Computed values

| formula | space group | functional | result |
|---|---|---|---|
| Ca₅Si₂N₆ | C2/m | r2SCAN meta-GGA | electron-polaron mass m_pol 2.8 m₀ |
| Pr2O2Te | I4/mmm | r2SCAN meta-GGA | electron-polaron mass m_pol 7.0 m₀ |
| SrO₂ (strontium peroxide) | Pnma | r2SCAN meta-GGA | electron-polaron mass m_pol 1.9 m₀ |
| CaB₄O₇ (calcium tetraborate) | Pmn2₁ | r2SCAN meta-GGA | electron-polaron mass m_pol 11 m₀ |
| Cu2O | Cmcm | r2SCAN meta-GGA | electron-polaron mass m_pol 1.3 m₀; effective mass of the hole polaron 1.1 m₀ |
| Ti(IO₃)₄ (titanium(IV) iodate) | P-1 | r2SCAN meta-GGA | electron-polaron mass m_pol 1.8 m₀ |
| WO₂Cl₂ (tungsten dichloride dioxide) | Pmc2₁ | r2SCAN+rVV10 and r2SCAN | electron-polaron mass m_pol 1.4 m₀ |
| Sr₃SiO | Imma | r2SCAN+rVV10 and r2SCAN | electron-polaron mass m_pol 0.18 m₀; effective mass of the hole polaron 0.18 m₀ |
| Bi6WO12 | R-3 | r2SCAN meta-GGA | electron-polaron mass m_pol 1.7 m₀ |
| La₃(BO₃)S₃ | P-1 | r2SCAN meta-GGA | electron-polaron mass m_pol 1.5 m₀; effective mass of the hole polaron 2.1 m₀ |
| CaAlTaO5 | C2/c | r2SCAN meta-GGA | electron-polaron mass m_pol 3.5 m₀ |
| Sr₂TmTaO₆ | P2₁/c | r2SCAN meta-GGA | electron-polaron mass m_pol 1.7 m₀ |
| La₂NTeF | I-4m2 | r2SCAN meta-GGA | electron-polaron mass m_pol 1.3 m₀ |
| Sm₂OS₂ | P2₁/c | r2SCAN meta-GGA | electron-polaron mass m_pol 4.2 m₀; effective mass of the hole polaron 1.7 m₀ |
| Ba₅Ta₄O₁₅ | P-3m1 | r2SCAN meta-GGA | electron-polaron mass m_pol 3.8 m₀ |
| xenotime yttrium phosphate | I4₁/amd | r2SCAN meta-GGA | electron-polaron mass m_pol 4.6 m₀ |
| BiAl₂S₄ | P4/nnc | r2SCAN meta-GGA | electron-polaron mass m_pol 3.5 m₀ |
| CaTi₄N₆ | Cmcm | r2SCAN meta-GGA | electron-polaron mass m_pol 1.4 m₀ |
| Sc₄C₃ | I-43d | r2SCAN meta-GGA | electron-polaron mass m_pol 0.38 m₀ |
| Ca3Si9B36C | R3m | r2SCAN meta-GGA | electron-polaron mass m_pol 0.69 m₀ |
| NdOF (neodymium oxyfluoride) | Pnma | r2SCAN meta-GGA | electron-polaron mass m_pol 3.9 m₀ |
| Zn₂MoO₄(TeO₃) | P2₁ | r2SCAN meta-GGA | electron-polaron mass m_pol 7.7 m₀ |
| HfTi₂Ni₄Sb₄ | I-42m | r2SCAN meta-GGA | electron-polaron mass m_pol 1.3 m₀ |
| LiSrAl₃N₄ (strontium lithium nitridoaluminate) | P-1 | r2SCAN meta-GGA | electron-polaron mass m_pol 0.81 m₀ |
| SrAu₂O₄ | I4₁/a | r2SCAN meta-GGA | electron-polaron mass m_pol 4.1 m₀ |
| Sr3GeO | Pnma | r2SCAN+rVV10 and r2SCAN | electron-polaron mass m_pol 0.22 m₀; effective mass of the hole polaron 0.27 m₀ |
| CuMgVO4 | Cmcm | r2SCAN meta-GGA | electron-polaron mass m_pol 26 m₀ |
| YInS₃ | Ama2 | r2SCAN+rVV10 and r2SCAN | electron-polaron mass m_pol 0.96 m₀ |
| BaSiS₃ | C2/c | r2SCAN+rVV10 and r2SCAN | electron-polaron mass m_pol 4.4 m₀ |
| alpha-Si3N4 | P31c | r2SCAN meta-GGA | electron-polaron mass m_pol 1.1 m₀ |
| wolframite-type magnesium tungstate | P2/c | r2SCAN meta-GGA | electron-polaron mass m_pol 7.5 m₀ |
| Bi4GeTe6S | P-3m1 | r2SCAN+rVV10 and r2SCAN | electron-polaron mass m_pol 0.38 m₀ |